| crystal | symmetry | case | method | remark | ΔH<sub>f</sub> [eV per atom] |
|---|---|---|---|---|---|
| ZnCd3O4 | Pm-3m | - | PBEsol | - | -1.07 |
| monoclinic HfZrSe<sub>2</sub>Te<sub>2</sub> | P2/m, #10 | 2D form, 1 monolayer | r2SCAN | doubtful: it includes the strain energy of another functional's geometry | -1.27 |